Simulation summary

We ran DFT-r2SCAN on an In atom (bonded to 5 O; 3.18 Å from the defect) at an O vacancy holding one H (charge +1; as H on metal; the missing O was bonded to 2 In, 1 Ga and 1 Zn; nearest metals Zn at 2.1 Å, Ga at 2.2 Å, In at 2.6 Å, In at 2.7 Å and Ga at 3.3 Å) in amorphous InGaZnO4 of low density (4.75 g/cm³) (remark: such values missed their lab check, which had only other elements; a learned potential made the glass; the sign means little, as η is near 1) and found that its quadrupole coupling C_Q of ¹¹⁵In is -103 MHz and its field-gradient asymmetry η is 0.99.